DFT results

non-crystalline InGaZnO4 formed by cooling at 3 kelvin per picosecond, Ga atom (with a share of the trapped electrons; neighbours O at 1.87, 1.87 and 1.98 Å; nearest metal In at 2.60 Å; 1.51 Å from the defect) at an O vacancy holding one H (charge -1; as H on metal; the missing O was bonded to 2 In and 1 Ga; nearest metals Ga at 1.5 Å, In at 1.8 Å, In at 2.3 Å, Zn at 3.1 Å and Zn at 3.2 Å) / HSE06 on r2SCAN geometries (remark: such values missed their lab check; a learned potential made the glass; it may ionize in a larger cell; metals trap two of the electrons, and in HSE06 such forms are almost never as stable as charge +1; the sign means little, as η is near 1) / quadrupole coupling C_Q of ⁷¹Ga -22.2 MHz / field-gradient asymmetry η 0.94